We ran B3LYP-D4/C-PCM with 12 explicit outer waters on the neutral complex [Ta(C2O4)(OH)3(H2O)] in water (octahedral, singlet, ligand bound by 2 carboxyl O; ligand, in any protonation state: oxalate) and found that its average bond distance between Ta and the carboxyl O of the ligand is 2.103 Å, its mean Ta–O(hydroxo) distance is 1.900 Å, its mean Ta–O(water) bond distance is 2.272 Å, its hydrogen-bond number N_HB (donor: solute, acceptor: outer waters) is 4 and its number of hydrogen bonds accepted from outer-sphere water molecules is 6. When crystalline silicon (Fd-3m) with 9.2×10²⁰ cm⁻³ of boron impurities occupying 1.85% of the lattice sites (periodic array of neutral dopants, at the undoped r2SCAN lattice, no spin-orbit coupling) is calculated with TASK on r2SCAN geometries (remark: not checked against measurements), the E_VBM − E_F (pristine host, rigid bands, equal hole concentration) is 0.323 eV and the Fermi-level DOS of the undoped crystal in the rigid-band approximation (RBA) at the same hole density p is 4.5e+21 per eV per cm³. We ran r²SCAN on O diffusing along the Σ11 (113)[1-10] STGB of fcc Rh (remark: this method missed its lab check) and found that its energy of the segregated solute minus that at its most stable site in bulk Rh is -0.63 eV. When the F_O-P_Si complex in alpha-quartz silicon(IV) oxide (#154) (in its lowest form at each charge) is calculated with r²SCAN (remark: not checked against measurements), the P_min (q = 0), lowest principal value of the elastic dipole tensor P_ij (P > 0 for expansion) is 0.3 eV, the second-largest principal component of the elastic dipole tensor for charge state 0 (positive if the defect expands the lattice) is 4.3 eV and the elastic dipole tensor, max. principal value (q = 0, > 0 for expansion) is 8.7 eV. We ran PBEsol on r2SCAN geometries on slip by 1/3[2-1-10] on (0001) in GaP (P63mc) (in the shuffle set) (remark: not checked against measurements) and found that its unstable stacking energy, atoms relaxed only perpendicular to the fault plane is 1423 mJ/m². When wurtzite GaN with 4.17% Ca and 4.17% Si on the cation sublattice (stress-free, one quasi-random Ga44Ca2Si2N48 cell) is calculated with GGA-PBEsol (remark: the same calculation in r2SCAN+rVV10 missed its lab check), the ε_∞ perpendicular to c is 5.83 and the ε∞ (E ∥ c) is 6.00. When the reaction Ru(EtCp)2 → C14H17Ru* + H* (by C-H scission; Ru(EtCp)2 = bis(ethylcyclopentadienyl)ruthenium) at a full inhibitor layer of bis(dimethylamino)dimethylsilane (bound by SiMe2(NMe2)2 → SiC6H17N2* + ½ H2; 1.9 per nm²), less one molecule per cell, on Ru(0001) (clean surface) (1.57 nm² cell) is calculated with r2SCAN+rVV10 (remark: not checked against measurements; an unconfirmed saddle), the transition-state energy referenced to the reactants at infinite separation is -0.61 eV, the activation barrier from the adsorbed state is 0.57 eV and the ΔE_TS, inhibited minus uninhibited surface, each at its best site is 1.68 eV. We ran DD-PBE0 on HSE06 geometries on interstitial Fe in β-Si3N4 (P63/m) (charge +2, spin 2, about Ci symmetry, nucleus: Si with 4 N at 1.72 to 1.78 Å, 3.47 Å from the atom with the most spin, mean of 2 alike, the 3rd highest in isotropic coupling's size of 3 such) (remark: the isotropic part lacks core polarization) and found that its ²⁹Si a_iso is -0.12 MHz and its silicon-29 dipolar hyperfine coupling constant (A∥ − A_iso)/2 is -0.35 MHz. When a free-standing (011) film of 8 cation layers cut from polar orthorhombic (Pca21) ZrO2 (polar axis c, with 1 × (F⁻ added on the positive face and O replaced by F on the negative face) per 38 Å² cell) is calculated with HSE06 on r2SCAN+rVV10 geometries (remark: not checked against measurements; the k-mesh can miss a band edge), the ionization potential of the positively poled surface is 8.94 eV, the E_vac − E_VBM at the negative polar surface is 6.80 eV, the electron affinity of the positive polar surface is 4.01 eV, the electron affinity E_vac − E_C on the side with negative bound polarization charge is 1.88 eV and the calculated band gap (counting any surface states) is 4.92 eV. When gaseous MoCp2(NH2)2⁻ (doublet, anion of: diamidobis(cyclopentadienyl)molybdenum) is calculated with PBE0-D3(BJ)//ωB97X-D3(BJ) (remark: a ground state's spin is unsure), the change in electronic energy from doublet to quartet is 0.06 eV. When shear displacement of 1/2[1-10] across the (111) slip plane in cobalt disilicide (#225) (between atomic planes 1.53 Å apart) is calculated with LDA on r2SCAN geometries (remark: not checked against measurements), the unstable stacking fault energy γ_usf with in-plane relaxation also allowed is 1539 mJ/m². We ran r2SCAN+rVV10//rev-vdW-DF2 on C2H2* dissociation to 2 CH* on Ni(111) (remark: the same calculation in rev-vdW-DF2 missed its lab check) and found that its barrier height from the adsorbed reactant to the transition state is 1.18 eV and its apparent activation energy relative to the gas-phase reactant is -1.81 eV. We ran rev-vdW-DF2 on Si in place of one Mo atom 4.6 Å below the Mo/Si-terminated tetragonal MoSi2(110) surface (remark: this method missed its lab check on pure metals) and found that its substitution energy of Si for Mo relative to bulk Si and bulk Mo is 4.41 eV. When Zn on Si's site next to Zn on Si's site in diamond cubic Si (Fd-3m) (charge -1, spin 1/2, about C2h symmetry, nucleus: Si with 4 Si at 2.34 to 2.36 Å, 2.34 Å from the atom with the most spin, mean of 4 alike) is calculated with PBEsol on HSE06 geometries (remark: probably depends on the cell's size), the Voronoi atomic spin population ρ is 0.015 electrons. When a C atom (in C6H17HfN2; bonded to 3 H and N; one of 2 alike) of the adsorbed product of the step O-Hf(NEtMe)3* → O-HfH(NEtMe)2* + MeN=CHMe (earlier: Hf(NEtMe)4 binds at O-H and loses NEtMe as HNEtMe) on hydroxylated (-111) surface of monoclinic HfO2 with 2.3 terminal and 2.3 bridging OH groups per nm² (coverage 0.76 per nm²) is calculated with r2SCAN+rVV10 (remark: the product may have lower forms), the smallest bond length d(C–H) is 1.09 Å, the longest C–H bond length is 1.10 Å, the length of the C–N bond is 1.45 Å and the vertical offset Δz from the highest non-H atom of the pre-adsorption surface is 3.3 Å. When the etch step (*Si)2(*SiCl)GeCl + Cl2(g) → (*Si)2GeCl2 + *SiCl2 (Cl2 breaking the Ge-Si dimer bond) on Si0.5Ge0.5(100)-(2×1) with one Cl per dimer atom (at a site where one Ge atom starts bonded to Cl at 2.16, Si at 2.40, Si at 2.41, Si at 2.46 Å, 1.22 nm² cell) is calculated with HSE06-D3(BJ)//r2SCAN+rVV10 (remark: not checked against measurements; one random arrangement of the alloy), the adsorption energy E_ads prior to reaction, with negative values for exothermic adsorption is -0.20 eV, the energy of reaction, separated reactants to product is -1.52 eV and the ΔE (separated reactants → product, best site) is -1.59 eV. When a single N-for-O substitution in amorphous-phase Ga2O3 (at an O site originally bonded to Ga at 1.85 Å, Ga at 1.85 Å, Ga at 1.96 Å) is calculated with r²SCAN (remark: a learned potential made the glass; not checked against measurements, and a related check on crystals missed; one site in one model), the charge-state transition level (+/-) referenced to the VBM is 1.35 eV. When Ir80B20 (amorphous) (melt-quenched) is calculated with r2SCAN on PBEsol geometries (remark: a learned potential made the glass), the approximate fractional Ir character of the projected DOS at ε_F is 99 % and the approximate fractional B character of the projected DOS at ε_F is 1 %. When the isolated neutral Ca–Rb diatomic system (lowest electronic state found, classical scattering by the repulsive part of the potential, by centre-of-mass energy) is calculated with scalar-relativistic MP2 (remark: not checked against measurements), the momentum-transfer cross section at 100 eV is 4.54 Å², the momentum-transfer cross section at 300 eV is 2.58 Å² and the momentum-transfer cross section at 1000 eV is 1.24 Å². We ran LAK on r2SCAN geometries on a Ga atom (with a share of the trapped electrons; neighbours O at 1.86, 1.87 and 1.90 Å; nearest metal In at 2.57 Å; 1.85 Å from the defect) at an O vacancy holding one H (charge -1; as H on metal; the missing O was bonded to 2 In, 1 Ga and 1 Zn; nearest metals Ga at 1.9 Å, Zn at 1.9 Å, In at 2.1 Å, In at 2.3 Å and In at 3.7 Å) in non-crystalline In–Ga–Zn oxide with [In]:[Ga]:[Zn] = 3:1:2 (remark: such values missed their lab check; a learned potential made the glass; metals trap two of the electrons, and in HSE06 such forms are almost never as stable as charge +1) and found that its C_Q (e²qQ/h) of ⁷¹Ga is -14.5 MHz and its asymmetry parameter η of the electric field gradient tensor is 0.69. When the isolated neutral Zn–Cd diatomic system (lowest electronic state found, spin-unrestricted) is calculated with scalar-relativistic r2SCAN, the ⟨S^2⟩ at 1.4 Å separation is 2.01, the ⟨S^2⟩ at 1.5 Å separation is 0.00, the ⟨S^2⟩ at 1.6 Å separation is 0.00, the ⟨S^2⟩ at 1.8 Å separation is 0.00, the ⟨S^2⟩ at 2 Å separation is 0.00 and the ⟨S^2⟩ at 2.2 Å separation is 0.00. We ran scalar-relativistic Hartree-Fock on an isolated pair of neutral Ni and Te atoms (lowest electronic state found, relative to the separate atoms) (remark: not checked against measurements) and found that its interaction potential at an internuclear distance of 2.2 Å is 0.342 eV. When a C atom (bonded to H and 2 C) of intact adsorbed HfCp2Me2 on bare Mo(110) (coverage 0.89 per nm²) is calculated with r2SCAN ΔSCF on r2SCAN+rVV10 geometries (remark: its lab check passed, but had no case like this; partly dissociated, with a bond stretched by over 18%; at best metastable, as a reacted form is lower), the C 1s binding energy (referenced to the Fermi level, calibrated to one measured line) is 284.24 eV. We ran ωB97X-D3(BJ) on gaseous GaMe2(NH2) (name: amidodimethylgallium) and found that its center–ligand internuclear distance R(Ga–C) is 1.967 Å, its Ga–N distance is 1.826 Å, its C–Ga–C interatomic angle is 126 ° and its ∠C–Ga–N is 117 °. When tetragonal palladous oxide (#131) (r2SCAN structure) is calculated with GGA-PBEsol (remark: it has a gap, or nearly one, in some functional, so may be no metal), the average Fermi velocity is 2.92 ×10⁵ m/s. When the isolated neutral K–Pb diatomic system (lowest electronic state found, head-on collision, by centre-of-mass energy) is calculated with scalar-relativistic MP2 (remark: not checked against measurements; lacks spin-orbit coupling, which matters here), the r_min at 1 eV is 2.348 Å, the r_min at 3 eV is 2.153 Å, the r_min at 10 eV is 1.822 Å, the r_min at 30 eV is 1.503 Å and the r_min at 100 eV is 1.167 Å. When the reaction Cl* + H* → HCl(g) (recombinative desorption) at neighbouring atoms of two dimers in one row (Si-Cl and Si-H) on otherwise clean silicon(001)-2×1 with one antimony atom bonded to the first atom as its dimer partner (2.36 nm² cell) is calculated with r2SCAN+rVV10 (remark: not checked against measurements), the reaction energy with products at infinite separation is 3.00 eV, the ΔE_rxn (adsorbed products, before desorption) is 2.73 eV and the E_des of the gaseous product is 0.27 eV. When the gas-phase reaction e + P(SH) → SH⁺ + P + 2e is calculated with CCSD(T)//ωB97X-D3(BJ) (remark: not checked against measurements; a ground state's spin is unsure), the thermochemical onset at 0 K is 12.93 eV. We ran B3LYP-D4/C-PCM on the first intermediate in the aqueous cleavage of the Si-O bond of SiF3-OSi(OSiH3)3 (a cluster model of SiO2) by HF (3 further explicit waters, etchant at 1 mol/L, associative path; at this point: adduct) and found that its length of the Si–O bond to the leaving group is 1.654 Å. When the WS2/Ga2S3 heterobilayer with polar α-In2Se3-type Ga2S3 (2×2 on √3×√3 cells, rotated by 30°, the polar layer strained to fit, the polar layer's dipole away from WS2, which lies on its sixfold side) is calculated with rev-vdW-DF2 (remark: not checked against measurements), the valence band offset (WS2 VBM minus polar-layer VBM) is 1.069 eV, the WS2 VBM vs. vacuum below the polar layer is -4.602 eV, the conduction band edge difference (WS2 minus polar layer) is 1.325 eV and the conduction band minimum of WS2 relative to the vacuum level below the polar layer is -2.714 eV. We ran CCSD(T)//ωB97X-D3(BJ) on gaseous Fe(CO)(NO) (name: carbonyl(nitrosyl)iron) (remark: not checked against measurements; a ground state's spin is unsure) and found that its adiabatic ionization potential is 7.20 eV. When an O atom (bonded to 1 In and 2 Ga; 3.37 Å from the defect) at an O vacancy holding one H (charge -1; as H on metal; the missing O was bonded to 3 In and 1 Zn; nearest metals Zn at 1.6 Å, In at 1.9 Å, In at 2.4 Å, In at 2.4 Å and Ga at 3.5 Å) in amorphous InGaZnO4 (a-InGaZnO4) is calculated with r²SCAN (remark: such values missed their lab check; a learned potential made the glass; metals trap two of the electrons, and in HSE06 such forms are almost never as stable as charge +1), the electric quadrupole coupling constant C_Q of the O-17 nucleus is 5.38 MHz and the asymmetry parameter η of the electric field gradient tensor is 0.52.